amorphous InGaZnO4, O atom (neighbours Ga at 1.92 Å (which has 5 O), Zn at 1.97 Å (4 O), Zn at 2.06 Å (5 O), In at 2.18 Å (5 O)), defect-free, quenched sample 8, 1 eV broadening, energy scale calibrated to ZnO's measured peak; r2SCAN with a full core hole (remark: such values missed their lab check; a learned potential made the glass); O K-edge absorption threshold (taken at a cross-section of 0.25 Mb): 532.42 eV; O K-edge absorption centroid position in the 528–548 eV window: 538.81 eV; oxygen K-edge absorption peak energy (1st of 3 peaks): 534.5 eV; O K-edge absorption peak energy (2nd of 3 peaks): 538.9 eV; photon energy at the 3rd of 3 O K-edge absorption maxima: 542.3 eV